We ran evGW0@r²SCAN on yttrium incorporated on the lanthanum sublattice in LiLa2FeO6 (R-3) (substituted fraction x = 1/8) (remark: not the ground state) and found that its calculated largest Eg near the Fermi energy is 3.053 eV and its calculated energy gap between occupied and unoccupied states is 3.053 eV.
When a neutral S interstitial in Zn7S6Se (Cm) (28-atom cell) is calculated with GGA-PBEsol, the calculated largest Eg near the Fermi energy is 1.693 eV and the calculated energy gap between occupied and unoccupied states is 1.693 eV.